Simulation summary

Calculations on one impact of a neutral 50 eV Ar atom on bare ($\bar{1}$11)-oriented monoclinic HfO$_2$ surface (angle of incidence 55° (normal = 0°), 1.49 Å from O 0.6 Å below the top and 0.70 Å from Hf 0.9 Å below the top, 0 K, depth below the topmost host atom, negative for positions above it) with r²SCAN molecular dynamics (remark: one trajectory, not a mean) yield a kinetic energy (KE) of the substrate atoms at a simulation time of 25.9 fs of 0.01 eV, a kinetic energy (KE) of the substrate atoms at a simulation time of 30.1 fs of 0.03 eV, a kinetic energy (KE) of the substrate atoms at a simulation time of 43.5 fs of 3.49 eV, a kinetic energy (KE) of the substrate atoms at a simulation time of 48.8 fs of 4.72 eV, a kinetic energy (KE) of the substrate atoms at a simulation time of 55.7 fs of 15.72 eV and a kinetic energy (KE) of the substrate atoms at a simulation time of 84.2 fs of 14.83 eV. Calculations on one impact of a neutral 50 eV Ar atom on Si(100)-(2×1), with one F on each dimer atom (incident along the normal, aimed at a point 0.1 Å from the middle of the widest gap between the top atoms, on a line that passes 1.89 Å from Si 1.2 Å below the top and 0.15 Å from Si 2.5 Å below the top, slab at 0 K, depths below the host's highest atom, negative above it) with r²SCAN molecular dynamics (remark: one trajectory, not a mean) yield a kinetic energy (KE) of the substrate atoms at a simulation time of 503.9 fs of 2.63 eV. Calculations on one impact of a neutral 25 eV Ar atom on α-quartz SiO$_2$(0001) (9.7 geminal silanols per nm²) with 6.3 OH per nm² replaced by F (incident along the normal, aimed at a point 0.1 Å from the highest Si atom, on a line that passes 1.10 Å from F 0.1 Å above the top and 1.50 Å from O 0.4 Å below the top, slab at 0 K, depths below the host's highest atom, negative above it) with r²SCAN molecular dynamics (remark: the total energy wasn't well conserved; one trajectory, not a mean) yield a kinetic energy (KE) of the substrate atoms at a simulation time of 81.1 fs of 9.36 eV, a kinetic energy (KE) of the substrate atoms at a simulation time of 108.1 fs of 9.90 eV, a kinetic energy (KE) of the substrate atoms at a simulation time of 135 fs of 10.53 eV, a kinetic energy (KE) of the substrate atoms at a simulation time of 160.3 fs of 9.67 eV, a kinetic energy (KE) of the substrate atoms at a simulation time of 186.3 fs of 8.81 eV and a kinetic energy (KE) of the substrate atoms at a simulation time of 226.7 fs of 8.76 eV. Calculations on one impact of a neutral 25 eV Ar atom on β-Si3N4(0001) with 6.0 NH2 and 6.0 NH per nm², after 6.0 exchanges per nm² of NH2 for Cl (incident along the normal, on a line that passes 0.08 Å from H 0.7 Å above the top and 0.49 Å from N 0.1 Å below the top, slab at 0 K, depths below the host's highest atom, negative above it) with r²SCAN molecular dynamics (remark: one trajectory, not a mean) yield a kinetic energy (KE) of the substrate atoms at a simulation time of 35.9 fs of 5.44 eV, a kinetic energy (KE) of the substrate atoms at a simulation time of 44.3 fs of 11.40 eV, a kinetic energy (KE) of the substrate atoms at a simulation time of 87.8 fs of 6.43 eV, a kinetic energy (KE) of the substrate atoms at a simulation time of 123.7 fs of 5.54 eV, a kinetic energy (KE) of the substrate atoms at a simulation time of 169.5 fs of 7.60 eV and a kinetic energy (KE) of the substrate atoms at a simulation time of 199.6 fs of 5.38 eV.